* Be2PdFe (I4/mmm): r2SCAN largest local moment 2.54 Bohr magnetons, saturation magnetization 0.68 T, absolute spin polarisation at the Fermi level 7 %, magnetic energy difference ΔE = E_other − EFM (lowest-energy other order) 5 meV per magnetic atom